Calculated properties

DFT-HSE06 run on As–Sb–Se glass (40 at.% As, 10 at.% Sb and 50 at.% Se) (remark: a learned potential made the glass) finished: theoretical band gap excluding tail states = 2.05 eV